Computed values

formula  space group  case  method  remark  result
β-silicon nitride  -  O–O complex (O_i–O_i), charge 0, C1 symmetry, local vibrational mode: the highest of 2 found about its light atoms, mainly a stretch of N-N  HSE06 at r2SCAN's lattice  further local modes may be missing  harmonic wavenumber 1695 cm-1
alpha-quartz silica  -  B–C complex (BSi–CSi), charge 0, C1 symmetry, local vibrational mode: the 2nd highest of 6  PBEsol at r2SCAN's lattice  its lab check passed, but had no case like this  harmonic wavenumber 1351 cm-1
otherwise H-terminated Si(001)-2×1  -  band of the symmetric Ge-H stretch of GeH3 bonded to Ge (2 modes per cell) at the reacting site after the step Ge2H6(g) → GeH3* + GeH3* (at neighbouring atoms of two dimers in one row (bare Ge and bare Ge)), 2.4 nm² cell  PBEsol  the product may have lower forms  harmonic wavenumber (intensity-weighted mean) 2056 cm-1
alpha-Al2O3  R-3c  C on Al's site next to Y on Al's site, charge +1, C1 symmetry, local vibrational mode: the 2nd highest of 3  HSE06 at r2SCAN's lattice  its lab check passed, but had no case like this  harmonic wavenumber 1454 cm-1